Crystal  Theory  Remark  Result
amorphous In30Al28Sn24Zn18 oxide  r2SCAN+rVV10  a learned potential made the glass  density 5.696 g/cm^3; modulus of elasticity 115.200 GPa; ⟨CN_cation⟩ 5.167; mean bond length 2.022 Å; ΔEf -2.134 eV/atom
amorphous Ti72Al22Zr6 oxide  r2SCAN+rVV10  a learned potential made the glass  density 3.922 g/cm^3; modulus of elasticity 134.568 GPa; ⟨CN_cation⟩ 5.562; mean bond length 1.936 Å; ΔEf -3.295 eV/atom
B14Fe76Nb10 glass  DFT-r2SCAN  a learned potential made the glass  density 7.60 g/cm^3
B18Fe66Si16 glass  DFT-r2SCAN  a learned potential made the glass  density 6.798 g/cm^3; mean coordination number 11.925; mean bond length 2.461 Å; ΔEf -0.074 eV/atom